Computed values

| compound | space group | system | method | remark | result |
|---|---|---|---|---|---|
| CoV8(110) surface | #139 | 6.2 Å film | GAM | doubtful: it includes the strain energy of another functional's geometry | surface energy 3.34 J/m² |
| MnAlB | C2/m | (010) surface, 7.3 Å film | PBEsol+DMFT | - | largest lasting moment of a d shell in the paramagnet 2.434 μB; largest instantaneous moment of a d shell 2.896 μB |
| MgS4Y8(101) surface | #87 | 11.0 Å film | HSE06 | - | work function 3.07 eV |
| Ag2Ca | #74 | neutral point defect Ag_Ca, 24-atom cell, Ag-rich | optB88-vdW | doubtful: it includes the strain energy of another functional's geometry | formation energy 0.75 eV |
| Co6Cu | #12 | point defect Au_Co (next to 10 Co and 2 Cu), 1 in 30 | WC | - | density of states within about 0.4 eV of the Fermi level 1.064 states/eV per atom; spin polarisation near the Fermi level -60.11 %; net spin moment of the cell 45.54 μB; largest spin moment on one atom 1.607 μB |
| AgPdSr2 | - | slab cut parallel to the (110) plane, about 13 Å thick, with Au for the outermost Ag | LDA | doubtful | density of states within about 0.2 eV of the Fermi level 0.516 states/eV per atom |
| Al4Ir2NiPt | #99 | - | r2SCAN+rVV10 | - | density of states within about 0.4 eV of the Fermi level 0.269 states/eV per atom |
| In2Pt3Sb(010) surface | #63 | 3.5 Å film | r²SCAN | - | density of states within about 0.2 eV of the Fermi level 0.338 states/eV per atom |